Simulation summary

[r²SCAN+D3(BJ)] CdCl2 (space group R-3m): unit-cell parameter a = 3.842 angstrom, lattice constant c = 17.38 angstrom, ρ = 4.112 g/cm^3, average nearest-neighbour interatomic distance = 2.642 angstrom, average layer spacing d_avg = 5.792 angstrom; vs observed: a = 3.85, c = 17.46 Å (CdCl2 type), density 4.05 g/cm³ (given as relative density)
[PBE] cubic antiperovskite Ca3NSb, point defect Sn_Sb, substitution level 1/7: unit-cell parameter a = 4.877 angstrom, avg. dopant–NN distance (12 neighbors) = 3.433 angstrom, change in average atomic volume = 0.223 %
[PBE+D3(BJ)] SnCuO2 (space group P4mm): unit-cell parameter a = 3.858 angstrom, lattice constant c = 4.044 angstrom, ρ = 5.909 g/cm^3, average nearest-neighbour interatomic distance = 2.035 angstrom, average layer spacing d_avg = 4.044 angstrom
[PBE] Ti2CN (space group R-3m), vanadium substitutional on Ti, substitution level 1/14: unit-cell parameter a = 3.023 angstrom, lattice constant c = 14.87 angstrom, avg. dopant–NN distance (6 neighbors) = 2.125 angstrom, change in average atomic volume = -0.730 %
[r2SCAN] Fe7Ru (space group P-6m2), point defect Mo_Fe (site 3 of 3), substitution level 1/21 (remark: doubtful): unit-cell parameter a = 4.984 angstrom, lattice constant c = 3.941 angstrom, avg. dopant–NN distance (12 neighbors) = 2.513 angstrom, change in average atomic volume = 2.129 %
[PBEsol] ZrN (space group Cmcm), with -1.5% equibiaxial strain applied parallel to (11-20): unit-cell parameter a = 3.193 angstrom, b-axis length = 5.400 angstrom, lattice constant c = 5.360 angstrom
[PBEsol] SrScIr4 (space group F-43m): unit-cell parameter a = 7.489 angstrom
[PBEsol] Pd2GeSi (space group P2_1): unit-cell parameter a = 4.963 angstrom, b-axis length = 4.719 angstrom, lattice constant c = 5.113 angstrom, ρ = 8.750 g/cm^3, average nearest-neighbour interatomic distance = 2.483 angstrom, ∠(a, c) of the conventional cell = 96.37 deg